When the transition state of the gas-phase reaction Ru(C2H5)Cp(CO)2 + Si(OH)3(Si(OH)3) → Ru(Si(OH)3)(C2H5)(CO)2 + Si(OH)3(cyclo[CHCHCHCHCH]) (singlet path, step 2 of 2; second reactant: a molecular model of an oxygen vacancy, which is an Si-Si bond; surface modeled: silica) is calculated with ωB97X-D3(BJ), the Si-C distance (bond that the reaction forms) is 2.13 Å and the Si-C Mayer bond order (bond that the reaction forms) is 0.59.